{"compound": "delafossite silver indium oxide", "space_group": "R-3m", "system": "(11-20) biaxial strain, ε = -3%", "method": "DFT (r2SCAN)", "remark": "doubtful", "harmonic average of the effective mass of holes over crystal directions [mₑ]": 0.826}